{"compound": "gas-phase reaction Ti(NHEt)(NMe2)3 → Ti(NH2)(NMe2)3 + C2H4", "method": "CCSD(T)//PBE0-D3(BJ)", "remark": "not checked against measurements", "ΔH‡ (298 K), one step [kJ/mol]": 270.5}
{"compound": "vapor-phase oxidative addition (OA) step Ni(CO)3 + CH3OH → NiH(CH3O)(CO)3", "method": "PW6B95-D3(BJ)//ωB97X-D3(BJ)", "remark": "the same calculation in ωB97M-V missed its lab check on activation energies; a far lower saddle may exist", "ΔH‡(298 K) relative to separated reactants on the singlet surface [kJ/mol]": 180.8}
{"compound": "bimolecular gas-phase abstraction step NH2 + AlH(CH3)2 → NH3 + Al(CH3)2", "method": "ωB97M-V//ωB97X-D3(BJ)", "remark": "this method missed its lab check on activation energies; the saddle lies below the separated products", "enthalpy of activation at 298 K (doublet pathway, from separated reactants) [kJ/mol]": -95.6}
{"compound": "gas-phase reaction CoCp(CO) + C6H5OH → CoH(OC6H5)Cp(CO)", "system": "second reactant: a molecular model of a phenolic hydroxyl; surface modeled: an oxidised carbon mask, or a resist", "method": "PW6B95-D3(BJ)//ωB97X-D3(BJ)", "remark": "not checked against measurements", "ΔH‡(298 K) relative to separated reactants on the singlet surface [kJ/mol]": 97.9}
{"compound": "the gas-phase reaction Hf(N(CH3)2)3Cp → HfH(N(CH3)2)2Cp + CH3NCH2", "method": "r2SCAN+rVV10//PBE0-D3(BJ)", "remark": "the same calculation in ωB97M-V missed its lab check on main-group barriers", "enthalpy of activation at 298 K for a single step [kJ/mol]": 188.6}
{"compound": "gas-phase reaction SnH3Br → SnH2 + HBr", "method": "ωB97M-V//PBE0-D3(BJ)", "remark": "not checked against measurements", "ΔH‡ (298 K), one step [kJ/mol]": 198.6, "single-step Gibbs free energy barrier at 298 K and 1 bar [kJ/mol]": 194, "single-step Gibbs free energy barrier at 500 K and 1 bar [kJ/mol]": 192, "single-step Gibbs free energy barrier at 700 K and 1 bar [kJ/mol]": 190}
{"compound": "gas-phase silylation reaction TiBr4 + Si2H6 → Ti(SiH3)Br3 + SiH3Br", "method": "CCSD(T)//ωB97X-D3(BJ)", "remark": "not checked against measurements; its basis overbinds saddles with such heavy atoms, so the barrier is probably too low", "ΔH‡(298 K) relative to separated reactants on the singlet surface [kJ/mol]": 166.7}
{"compound": "gas-phase ligand exchange Ru(CH3)Cp(CO)2 + Si2H6 → RuHCp(CO)2 + CH3SiH2SiH3", "method": "ωB97M-V//ωB97X-D3(BJ)", "remark": "not checked against measurements; part of the path wasn't followed, so the barrier may be higher", "ΔH‡(298 K) relative to separated reactants on the singlet surface [kJ/mol]": 178.0}
{"compound": "gas-phase reaction ZnH2 + H2S → ZnH(SH) + H2", "method": "ωB97M-V//PBE0-D3(BJ)", "remark": "not checked against measurements; the barrier from the reactants' complex may be much higher", "enthalpy of activation at 298 K (one step, relative to separated reactants) [kJ/mol]": 68.0, "Gibbs free energy of activation at 298 K and 1 bar (one step, relative to separated reactants) [kJ/mol]": 102, "Gibbs free energy of activation at 500 K and 1 bar (one step, relative to separated reactants) [kJ/mol]": 125, "Gibbs free energy of activation at 700 K and 1 bar (one step, relative to separated reactants) [kJ/mol]": 147}
{"compound": "gas-phase reaction Ta(OEt)5 + H2 → TaH(OEt)4 + EtOH", "method": "ωB97M-V//PBE0-D3(BJ)", "remark": "not checked against measurements; the saddle lies below the separated products", "enthalpy of activation at 298 K (one step, relative to separated reactants) [kJ/mol]": 113.5, "Gibbs free energy of activation at 298 K and 1 bar (one step, relative to separated reactants) [kJ/mol]": 151, "Gibbs free energy of activation at 500 K and 1 bar (one step, relative to separated reactants) [kJ/mol]": 177, "Gibbs free energy of activation at 700 K and 1 bar (one step, relative to separated reactants) [kJ/mol]": 204}
{"compound": "gas-phase reaction Ti(OMe)3(OiPr) → Ti(OH)(OMe)3 + propene", "method": "r2SCAN-D4//PBE0-D3(BJ)", "remark": "not checked against measurements", "ΔH‡ (298 K), one step [kJ/mol]": 229.1}
{"compound": "the gas-phase protolysis AlH(CH3)2 + CH3OH → Al(CH3O)(CH3)2 + H2", "method": "PBE0-D3(BJ)//ωB97X-D3(BJ)", "remark": "the same calculation in ωB97M-V missed its lab check on activation energies", "ΔH‡(298 K) relative to separated reactants on the singlet surface [kJ/mol]": -42.2}
{"compound": "gas-phase ligand exchange Pt(MeCp)(CH3)3 + SiH2I2 → Pt(MeCp)(CH3)2I + SiH2ICH3", "method": "r2SCAN-D4//ωB97X-D3(BJ)", "remark": "not checked against measurements; part of the path wasn't followed, so the barrier may be higher", "ΔH‡(298 K) relative to separated reactants on the singlet surface [kJ/mol]": 123.9}
{"compound": "the gas-phase reaction Ir(iPr-amd)(C2H4)2 + NH3 → Ir(NH2)(C2H4)2 + HiPr-amd", "system": "iPr-amd: N,N'-diisopropylacetamidinato", "method": "CCSD(T)//PBE0-D3(BJ)", "remark": "not checked against measurements; the saddle lies below the separated products; the barrier from the reactants' complex may be much higher", "enthalpy of activation at 298 K (one step, relative to separated reactants) [kJ/mol]": 9.1}
{"compound": "gas-phase reaction Ti(NiPr2)(OMe)3 → TiH(OMe)3 + iPrN=CMe2", "method": "PBE0-D3(BJ)", "remark": "not checked against measurements", "ΔH‡ (298 K), one step [kJ/mol]": 176.1, "ΔS‡ (298 K, 1 bar), one step [J/(mol K)]": -24}
{"compound": "the gas-phase reaction Al(iPr-amd)(CH3)2 → Al(CH3CH(CH2)NC(CH3)NCH(CH3)CH3)(CH3) + CH4", "system": "iPr-amd: N,N'-diisopropylacetamidinate", "method": "CCSD(T)//PBE0-D3(BJ)", "remark": "the same calculation in ωB97M-V missed its lab check on main-group barriers", "enthalpy of activation at 298 K for a single step [kJ/mol]": 286.0}